Ca2As (I4/mmm)
functional: HSE06 with spin–orbit coupling
undoped conductivity over relaxation time (300 K): 0.0029 ×10¹⁸ per Ω m s
undoped conductivity over relaxation time (600 K): 0.29 ×10¹⁸ per Ω m s
undoped conductivity over relaxation time (900 K): 1.5 ×10¹⁸ per Ω m s